Simulation summary

Q: What does hybrid DFT (HSE06) give for an O vacancy with added 2 Cl near the interface of SiO2 on Si(001) (model 2) (0.8 Å into the Si from interface 1) (remark: one site in one model; this method missed its lab check)?
A: The isotropic Si-29 hyperfine coupling of the atom with the most spin (charge state +1) is -197.0 MHz.

Task: estimate the ωB97M-V with measured sublimation enthalpies and rev-vdW-DF2's formation energy of the solid result for the reaction Ni(EtCp)2(g) + 2 SiH3N(CH3)2(g) → NiSi2(s) + 2 cyclo[C(CHCH3)CHCHCHCH](g) + 2 HN(CH3)2(g) + 3 H2(g) (remark: this method missed its lab check).
Answer: reaction enthalpy at 298 K 0.90 eV

Q: What does r2SCAN ΔSCF on r2SCAN+rVV10 geometries give for a C atom (in C8H12Pt; bonded to 3 H and Pt; C-Pt 2.05 Å) of reacted Pt(MeCp)Me3 (split into C9H15Pt (on N and Si) and H (on N)) on bare β-Si3N4(0001) (coverage 0.67 per nm²) (remark: its lab check passed, but had no case like this; the surface is metastable, as it has a lower form; other products may be lower)?
A: The core-level C 1s binding energy (from the vacuum level of the adsorbate-free surface, calibrated to one measured line) is 289.59 eV.

Task: estimate the DFT (r2SCAN) result for C on Al's site in wurtzite AlN [P63mc] (net spin 1 μB at charge 0 and 0 μB at charge -1) (remark: such energies were too low in their lab check).
Answer: vertical photoionization energy (electron release from charge -1) 3.13 eV and vertical emission energy if radiative (hole capture at charge -1) 1.77 eV

Q: What does ωB97M-V//ωB97X-D3(BJ) give for the gas-phase ion-pair formation e⁻ + WCl5(thf) → WCl4(thf)⁺ + Cl⁻ + e⁻ (thf: tetrahydrofuran) (remark: not checked against measurements)?
A: The thermochemical threshold energy at 0 K is 6.47 eV.

Task: estimate the PBEsol ΔSCF on r2SCAN geometries result for an O atom (bonded to 1 Si at 1.61 Å and 1 Hf at 2.00 Å with an angle of 141°; bonded to the added Si; 4.1 Å into the monoclinic HfO2(010) from the electrode's outer plane) at Si on Hf's site (3.1 Å into the monoclinic HfO2(010) from the electrode's outer plane) in a stack of TiN(001)/monoclinic HfO2(010)/TiN(001) capacitor (remark: atoms' shifts narrowly missed their lab check; one small model of the interface; the stack has a lower, rebuilt form; includes a wider rearrangement of the stack; the oxide's binding energies are probably too high).
Answer: core-level O 1s binding energy (from the Fermi level, calibrated to one measured line) 531.99 eV

Task: estimate the HSE06 ΔSCF on r2SCAN+rVV10 geometries result for a Cl atom (bonded to Al, and to Al of the surface; one of 2 alike) of intact adsorbed AlMeCl2 on clean α-Al2O3(0001) surface (coverage 0.73 per nm²) (remark: not checked against measurements).
Answer: core-level Cl 2p3/2 binding-energy shift (relative to Cl bonded to Al in gaseous AlMeCl2) -0.99 eV

Q: What does r2SCAN on HSE06 geometries give for Pd on In's site in bixbyite In2O3 [Ia-3] (charge 0, spin 1/2, on the In site with 6 O at a mean 2.18 Å, about Ci symmetry, nucleus: In with 6 O at 2.14 to 2.24 Å, 3.35 Å from the atom with the most spin, mean of 2 alike, the lower in axial coupling's size of 2 such) (remark: rough, as it's sensitive to the k-mesh; the isotropic part lacks core polarization)?
A: The isotropic ¹¹⁵In hyperfine coupling a is -38.4 MHz and the axial ¹¹⁵In hyperfine coupling b (A∥ = a + 2b) is 0.91 MHz.

Q: What does RPBE on rescaled r2SCAN geometries give for a freestanding (0001) thin film (t = 2.9 nm) of Re [P6_3/mmc, no. 194] (13 atomic layers) (remark: this method missed its lab check on elements' work functions)?
A: The work function is 4.76 eV.

Q: What does detailed balance with unit sticking on r2SCAN+rVV10//rev-vdW-DF2 give for AlI3 adsorbed on Al/Cu-terminated θ-CuAl2(101) (remark: the same calculation in rev-vdW-DF2 missed its lab check on binding energies)?
A: The log10 of the desorption rate constant in s⁻¹ (200 °C) is -5.3, the log10 of the desorption rate constant in s⁻¹ (300 °C) is -1.5 and the log10 of the desorption rate constant in s⁻¹ (400 °C) is 1.1.

Task: estimate the DFT (r2SCAN) result for As on O's site in rhombohedral YOF [R-3m].
Answer: distance from the As atom to its nearest neighbour, O (charge +1) 1.99 Å, displacement of the As atom from the lattice site (charge +1) 0.37 Å, distance from the As atom to its nearest neighbour, Y (charge 0) 2.57 Å, displacement of the As atom from the lattice site (charge 0) 0.42 Å, distance from the As atom to its nearest neighbour, Y (charge -1) 2.54 Å and displacement of the As atom from the lattice site (charge -1) 0.55 Å

Task: estimate the RPBE//rev-vdW-DF2 result for the dissociation of adsorbed CH3CH2I into adsorbed C2H5 and I on CO-precovered Rh(111) (9.9 CO per nm²) (1.01 nm² cell) (remark: not checked against measurements).
Answer: reaction energy (each species adsorbed separately) 0.53 eV